First-principles data

- NiGaSi<sub>2</sub>O<sub>6</sub> in R3: vdW-DF2 formation energy from the elements -2.01 eV atom⁻¹
- BaSi<sub>2</sub> in P4<sub>3</sub>32, rubidium at the barium position (Rb<sub>Ba</sub>), 1 in 8: PBEsol substitution energy 1.48 eV